First-principles data

According to DFT (r2SCAN), Ti5Se4 (space group I4/m) has a lattice constant a of 9.688 Å, a cell length c of 3.496 Å, a ρ of 5.620 g/cm^3 and a nearest-neighbor distance averaged over all atoms of 2.603 Å.

At the PET-OMat-S (machine-learned potential) level, Cu5Ir (space group Amm2) shows a formation energy from the elements of 0.07 eV per atom.

According to SCAN+rVV10, CrB-type VB (space group Cmcm) has a DOS within ~0.2 eV of E_F of 0.283 states/eV per atom and a ⟨v_F⟩ of 4.183 10⁵ m/s.

At the rev-vdW-DF2 level, AuFeFBr3 (space group P1) (remark: doubtful) shows a hole effective mass (harmonic mean over directions) of 0.703 m0.